| formula | case | theory | lowest Wiberg bond order from B to the ligand's phenolic O | highest Wiberg bond order from B to the ligand's phenolic O | Wiberg bond order from B to hydroxide |
|---|---|---|---|---|---|
| B(C₆H₄O₂)(OH)₂⁻ (aq) | tetrahedral, singlet, ligand bound by 2 phenolic O; ligand, in any protonation state: catecholate | ωB97M-V/SMD//B3LYP-D4 with no outer waters | 0.66 | 0.68 | 0.83 |